Within r2SCAN meta-GGA, Ca1 Cl6 Cs2 Ge1 in Fm-3m is found to have a lowest optical phonon at the zone centre (negative if imaginary) of 19.97 cm⁻¹.
Within r2SCAN meta-GGA, ordered Sn0.25Si0.75 in R-3m is found to have a lowest optical phonon at the zone centre (negative if imaginary) of 52.57 cm⁻¹.